Simulation summary

| Crystal | Space group | Case | Functional | Remark | E_ads per H atom (vs. ½ H₂, negative = exothermic, ZPE excluded) [eV] |
|---|---|---|---|---|---|
| TaAs | I4₁md | unsupported (001) film with a thickness of 0.59 nm, made, 4 atomic layers, unlike faces with the top one Ta-terminated, with 8.4 H atoms/nm² adsorbed in an ordered layer on the top face | DFT-r2SCAN | not checked against measurements; magnetic here, unlike the bulk, perhaps spuriously | -1.02 |
| NbP | I4₁md | unsupported (112) film with a thickness of 1.09 nm, made, 10 atomic layers, unlike faces with the top one Nb-terminated, with 3.4 H atoms/nm² adsorbed in an ordered layer on the top face | DFT-r2SCAN | not checked against measurements; magnetic here, unlike the bulk, perhaps spuriously | -0.89 |